Calculated properties

Q: What does ωB97X-D3(BJ) give for gaseous Si(CH2SiMe3)Cl3⁻ (doublet, anion of: trichloro(trimethylsilylmethyl)silane)?
A: The zero-point energy is 3.905 eV.